First-principles data

Ruddlesden-Popper-type Ba₂TiO₄ (stress-free, space group Cmcm, the ideal Ruddlesden-Popper cell's axes a ≤ b, single domain at 0 K and fixed strain) was studied in DFT (PBEsol) (remark: the same calculation in r2SCAN+rVV10 missed its lab check; functionals give different space groups), where its effective dielectric constant along the b axis over a ±1 MV/cm field range equals 165, its electric-field-induced polarisation in the b direction under 1 MV/cm equals 14.48 μC/cm2 and its stored energy density U under an electric field of 1 MV/cm along b equals 2.84 J/cm³.

Cl on O's site in amorphous In-Ga-Zn oxide (In:Ga:Zn = 1:3:6) (at an O site originally bonded to In at 2.12 Å, Zn at 2.15 Å, In at 2.29 Å, In at 2.41 Å, Fermi level at the conduction band minimum, against ½Cl2 and ½O2) was studied in DD-PBE0 (remark: a learned potential made the glass; not checked against measurements; one site in one model; includes a lasting rearrangement of the glass), where its charged-state formation energy (q = +1) equals 1.12 eV.

Within HSE06 on r2SCAN+rVV10 geometries, a freestanding (110)-oriented tetragonal HfO₂ (P42/nmc) thin film with a thickness of 6 cation layers (indexed to lattice parameters 3.6, 3.6 and 5.2 Å, clean slab with relaxed in-plane lattice vectors, no symmetry breaking allowed, areas of the bulk-truncated slab) (remark: not checked against measurements; keeps its phase only while its symmetry is held; the k-mesh can miss a band edge) is found to have an EA (bulk band edge, mean of both faces) of 2.91 eV.

Within r2SCAN+rVV10, the band of the N-H stretch of hydrogen-bonded NH bonded to two Si (one mode per cell) at the reacting site after the step N-H* + SiMe3Cl → N-SiMe3* + HCl on β-Si₃N₄(0001) with surface densities of 6.0 nm⁻² for NH₂ and 6.0 nm⁻² for NH (1.5 nm² per periodic cell) (remark: not checked against measurements; the product may have lower forms) is found to have an integrated IR absorption intensity per cell, polarised along the surface normal of 58 km/mol.

Within RPBE on rescaled rev-vdW-DF2 geometries, one B atom replacing one Al atom 5.4 Å under the Al-terminated (110) face of Al₃Ti (remark: the same calculation in rev-vdW-DF2 missed its lab check on pure metals) is found to have an energy change on replacing one aluminum atom with boron drawn from gaseous BH₃ less 3/2 H₂, the removed atom going to solid aluminum of 1.22 eV.

Within r2SCAN on HSE06 geometries, substitutional Cu on the Ti site in anatase O₂Ti in I4₁/amd, tetragonal (charge -2, spin 1/2, about C2v symmetry, nucleus: O with 2 Ti at 1.85 to 1.92 Å and 1 Cu at 1.98 Å, 1.98 Å from the atom with the most spin, mean of 2 alike) (remark: in a test radical the isotropic part was over 25% off the all-electron value) is found to have an isotropic part of the ¹⁷O hyperfine tensor of -40.3 MHz and an axial component of the ¹⁷O hyperfine tensor, (A∥ − A_iso)/2 of -8.35 MHz.

An O atom (neighbours In at 2.09 Å (which has 6 O), In at 2.11 Å (6 O), In at 2.24 Å (6 O), In at 2.25 Å (6 O)) in amorphous In-Ga-Zn oxide (In:Ga:Zn = 5:1:3) (defect-free, quenched sample 1, 1 eV broadening, energy scale calibrated to ZnO's measured peak) was studied in r2SCAN with half a core hole (remark: such values missed their lab check; a learned potential made the glass), where its photon energy at which the O K-edge absorption cross section first reaches 0.25 Mb equals 531.42 eV, its spectral centroid E_c of the oxygen K-edge absorption in the range 528 to 548 eV equals 538.70 eV, its E_peak (O K-edge XAS, peak 1 of 3) equals 533.2 eV, its energy of the 2nd of 3 maxima in the oxygen K-edge X-ray absorption spectrum equals 537.9 eV and its oxygen K-edge NEXAFS peak position (3rd peak out of 3) equals 541.5 eV.

self-diffusion of Cu along the fcc Cu Σ5 (310)[001] symmetric tilt grain boundary was studied in RPBE (remark: the same calculation in r2SCAN missed its lab check), where its activation energy for diffusion along [001] (including any defect formation energy) equals 0.54 eV, its activation energy for diffusion along [1-30] (including any defect formation energy) equals 0.88 eV and its activation energy in the easiest direction minus the bulk value equals -1.15 eV.

Within rev-vdW-DF2, PH₃ adsorbate on RuAl(100), Al-terminated is found to have a change in zero-point energy upon adsorption of -0.01 eV, an adsorbate net charge from Bader charge analysis of -1.45 e, a work function change upon adsorption at one adsorbate per 1.07 nm² of 0.33 eV and a top harmonic vibrational frequency of the adsorbed species of 1875 cm-1.

the reaction CH₃CHO* → CH₃CO* + H* on Ru/Si-terminated CsCl-type RuSi(110) was studied in RPBE//rev-vdW-DF2 (remark: not checked against measurements), where its surface reaction energy ΔE, each adsorbate in its own cell equals -0.10 eV.

the surface reaction CH₃C(O)CHC(CH₂)O(ads) + O(ads) → CH₂C(O)CHC(CH₂)O(ads) + OH(ads) on Ni(111) was studied in harmonic transition-state theory on optB88-vdW//rev-vdW-DF2 (remark: the same calculation in rev-vdW-DF2 missed its lab check on barriers; the barrier may be too low, as DFT didn't follow the whole path), where its 200 °C forward rate constant per site at unit coverages, log10(k/s⁻¹) equals 3.5, its 300 °C forward rate constant per site at unit coverages, log10(k/s⁻¹) equals 5.1, its 400 °C forward rate constant per site at unit coverages, log10(k/s⁻¹) equals 6.3 and its log10 of the reverse rate constant in s⁻¹ at 300 °C, per site at unit coverages equals 7.5.

delta′-NNb in P6₃/mmc, hexagonal (DFT-r2SCAN optimised crystal structure) was studied in LAK + Boltzmann transport with a constant mean free path (remark: the same calculation in r2SCAN missed its lab check; a component's sign depends on the scattering that is assumed), where its normal Hall coefficient at 295 K (low field along a, negative for n-type conduction) equals 6.34 ×10⁻¹⁰ m³/C, its ordinary Hall resistivity per unit field ρ_H/B at 295 K for weak B along c (negative for electron-like conduction) equals 4.87 ×10⁻¹⁰ m³/C and its ordinary Hall coefficient R_0 in the weak-field limit at 295 K, averaged over directions (negative for electron-like carriers) equals 5.85 ×10⁻¹⁰ m³/C.